- Sn2SiGeSe8, sheet: PBEsol+D3(BJ) energy of formation -0.2 eV per atom